DFT results

- interstitial oxygen near the interfaces of SiO2 with the two polar faces of GaN, 3.0 Å into the GaN from interface 1, the Ga face, (0001), of GaN against SiO2, bonded to 4 Ga at charge +2, bonded to 3 Ga + 1 N at charge 0: HSE06 hybrid DFT (remark: one site in one model; the defect moves or rebonds away from this site; this method missed its lab check) isotropic N-14 hyperfine coupling constant of the atom with the largest spin density, charge state +1 35.4 MHz
- vacant O site with 2 N occupying 2 adjacent O sites, near the amorphous HfO2/amorphous Al2O3 interface, 0.1 Å into the a-Al2O3 from interface 1: HSE06 hybrid DFT (remark: one site in one model; this method missed its lab check) isotropic N-14 hyperfine coupling constant of the atom with the largest spin density, charge state +1 27.2 MHz
- an O vacancy with added N near the interface of orthorhombic HfO2(100) on amorphous SiO2, 0.3 Å into the orthorhombic HfO2 from interface 1: HSE06 hybrid DFT (remark: one site in one model; the defect moves or rebonds away from this site; this method missed its lab check) isotropic N-14 hyperfine coupling constant of the atom with the largest spin density, charge state +3 28.9 MHz